Simulation summary

Within optB86b-vdW+U, N substituting for O (site 2 of 2) in orthorhombic AlCrO₂Cl₂ (Pmm2, No. 25) (25% N) is found to have a M_tot per cell of 5 μ_B and a largest on-site spin moment of 2.755 μ_B.
In substituting for Sn in 1T-tin(IV) selenide (1 in 9) was studied in PBEsol+D3 (remark: doubtful), where its M_tot per cell equals 0.495 μ_B and its largest on-site spin moment equals 0.090 μ_B.
Within PBE+D3(BJ), neutral interstitial F in tetragonal ZnCdO₂ (P4̄m2, No. 115) (32-atom cell) is found to have a M_tot per cell of 1 μ_B and a largest on-site spin moment of 0.242 μ_B.
Within DFT (PBE), a neutral vacancy on the Sc sublattice in rock-salt scandium mononitride (Fm3̄m, No. 225) (32-atom cell) (remark: doubtful) is found to have a M_tot per cell of 0.497 μ_B and a largest on-site spin moment of 0.053 μ_B.
Al substituting for Si (site 2 of 2) in monoclinic Ge₃Si₃N₈ (C2, No. 5) (1 in 6) was studied in LAK, where its M_tot per cell equals 1 μ_B and its largest on-site spin moment equals 0.102 μ_B.
Within WC, a neutral vacancy on the Ti sublattice in orthorhombic Ti₂ZrHfO₈ (C222, No. 21) (36-atom cell) is found to have a M_tot per cell of 2 μ_B and a largest on-site spin moment of 0.898 μ_B.
Within PW91, a neutral vacancy on the N sublattice in orthorhombic LiSiNO (Pca2₁, No. 29) (32-atom cell) is found to have a M_tot per cell of 0.999 μ_B and a largest on-site spin moment of 0.158 μ_B.
Within DFT-LDA, Zn substituting for Ga (site 2 of 3) in InGa3Se4 (P3m1) (1 in 12) (remark: doubtful) is found to have a M_tot per cell of 0.000 μ_B and a largest on-site spin moment of 0.000 μ_B.